DFT results

Task: estimate the r2SCAN result for an O atom (bonded to 2 In, 1 Ga and 1 Zn; 3.63 Å from the defect) at an O vacancy (charge +2; the missing O was bonded to 3 In and 1 Zn; nearest metals In at 2.2 Å, In at 2.4 Å, Zn at 2.5 Å, In at 2.5 Å and Zn at 3.1 Å) in InGaZnO4 with an amorphous structure (remark: such values missed their lab check; a learned potential made the glass).
Answer: ¹⁷O QCC (C_Q) -2.91 MHz and η (EFG) 0.84

Task: estimate the HSE06 on r²SCAN geometries result for an O atom (bonded to 2 In and 1 Ga; 2.91 Å from the defect) at an O vacancy holding one H (charge -1; as H on metal; the missing O was bonded to 4 In; nearest metals In at 1.9 Å, In at 2.0 Å, In at 2.3 Å, In at 2.3 Å and Ga at 3.5 Å) in amorphous In-Ga-Zn oxide (In:Ga:Zn = 3:1:2) (remark: such values missed their lab check; a learned potential made the glass; metals trap two of the electrons, and in HSE06 such forms are almost never as stable as charge +1).
Answer: ¹⁷O QCC (C_Q) 5.62 MHz

Task: estimate the r2SCAN result for an O atom (bonded to 1 In, 1 Ga and 2 Zn at 1.96 to 2.13 Å) in amorphous phase of In-Ga-Zn-O with 1:2:1 cation stoichiometry (quenched, defect-free, sample ID 2) (remark: such values missed their lab check; a learned potential made the glass).
Answer: ¹⁷O QCC (C_Q) 2.12 MHz and η (EFG) 0.81

Task: estimate the HSE06 on r²SCAN geometries result for an O atom (bonded to 3 In and 1 Zn; 3.08 Å from the defect) at interstitial H (charge -1; as H on metal; nearest metals In at 1.9 Å, In at 2.0 Å, Zn at 3.1 Å, Zn at 3.3 Å and Zn at 3.5 Å) in amorphous phase of In-Ga-Zn-O with 2:1:2 cation stoichiometry (remark: such values missed their lab check; a learned potential made the glass; usually not the lowest form at this charge; includes a lasting rearrangement of the glass).
Answer: ¹⁷O QCC (C_Q) -1.84 MHz